With DFT-r2SCAN, we obtain for V5Si3 (I4/mcm) a min. mode Gruneisen parameter at Γ (wavenumbers over 50 cm⁻¹) of 0.66, a Gruneisen parameter of the highest-frequency Gamma-point phonon of 1.83, a pressure coefficient of the highest zone-center phonon frequency of 4.90 cm⁻¹ per GPa, a highest Γ-point phonon frequency without LO–TO splitting of 554 cm^-1, a pressure coefficient of the highest-frequency Raman mode of 3.30 cm⁻¹ per GPa and a bulk modulus from hydrostatic compression of 207 GPa. Calculations on Ni3Ge2 (Pmma) with DFT-r2SCAN yield a min. mode Gruneisen parameter at Γ (wavenumbers over 50 cm⁻¹) of 0.71, a Gruneisen parameter of the highest-frequency Gamma-point phonon of 1.95, a pressure coefficient of the highest zone-center phonon frequency of 3.70 cm⁻¹ per GPa, a highest Γ-point phonon frequency without LO–TO splitting of 331 cm^-1, a pressure coefficient of the highest-frequency Raman mode of 2.90 cm⁻¹ per GPa and a bulk modulus from hydrostatic compression of 174 GPa. Calculations on Ni2AlGe2 (P3m1) with r2SCAN+rVV10 yield a min. mode Gruneisen parameter at Γ (wavenumbers over 50 cm⁻¹) of 1.52, a Gruneisen parameter of the highest-frequency Gamma-point phonon of 2.08, a pressure coefficient of the highest-frequency Raman mode of 5.00 cm⁻¹ per GPa, a pressure coefficient of the highest zone-center phonon frequency of 5.00 cm⁻¹ per GPa, a highest Γ-point phonon frequency without LO–TO splitting of 342 cm^-1 and a bulk modulus from hydrostatic compression of 142 GPa. Calculations on Be2Mn2Al3Rh5Se16 (P2/m) with DFT-r2SCAN yield a min. mode Gruneisen parameter at Γ (wavenumbers over 50 cm⁻¹) of -1.25, a Gruneisen parameter of the highest-frequency Gamma-point phonon of 2.35, a pressure coefficient of the highest zone-center phonon frequency of 10.91 cm⁻¹ per GPa, a highest Γ-point phonon frequency without LO–TO splitting of 401 cm^-1, a pressure coefficient of the highest-frequency Raman mode of 10.91 cm⁻¹ per GPa and a bulk modulus from hydrostatic compression of 87 GPa.